Simulation summary

HfGeO4 (space group No. 8); LDA+U (remark: doubtful); direction-averaged hole mass mh (harmonic mean) 7.513 m0
Y4PSe2S (space group No. 10); mBEEF (remark: doubtful: it includes the strain energy of another functional's geometry); E_form -2.01 eV atom⁻¹
V7AlN2 (space group No. 225); HSE06 hybrid DFT; E_form -0.62 eV atom⁻¹
KCN (space group No. 160), at 20 GPa; DFT (PBEsol) (remark: doubtful); direction-averaged hole mass mh (harmonic mean) 2.527 m0
Bi3NbO7 (space group No. 20), +2.4% biaxial strain in the (010) plane; r2SCAN meta-GGA; theoretical Eg 2.28 eV
Y3Rh2CuIn3 (space group No. 189); PET-OMAD-S (machine-learned potential); volume 20.3 Å^3/atom
Al3B3Sb4As2 (space group No. 156); SG4; volume 21.2 Å^3/atom
Sn5Pb3Si2 (space group Imm2), -4.5% biaxial strain in the (010) plane; SCAN (remark: doubtful); energy relative to the unstrained structure 33.11 meV per atom
C5H4As2O3Se2 (space group No. 2), at 2 GPa; r2SCAN+D4; CBM effective mass 1.39 m0
SrMg2As2O8 (space group P-3); r2SCAN meta-GGA; E_form -2.33 eV atom⁻¹
Rh2Pd2SbAs (space group No. 99), +2% uniaxial strain along [110]; r2SCAN meta-GGA; mean strain normal to the load axis -0.552 %
BaCu2S4 (space group No. 88); MACE-MPA-0 (machine-learned potential); volume 23.5 Å^3/atom